Q: What does hybrid DFT (HSE06) give for B2 NiMn in Pm-3m (+1.6% uniaxial strain along [110])?
A: The lowest optical phonon at the zone centre (negative if imaginary) is 244.4 cm⁻¹.

Task: estimate the DFT (r2SCAN) result for Ta2VCN2 in Cm (on the lattice of Ta2NbCN2).
Answer: electron-phonon coupling constant λ 0.518 and electrons' mean free path at 300 K 2.577 nm